crystal  symmetry  case  method  work function [eV]
LaNbPO (100)  P4/nmm, #129  thickness t = 10.0 Å  HISS  3.45
intermetallic HfTiMoCo (110)  F-43m, #216  thickness t = 8.8 Å  PBEsol  4.38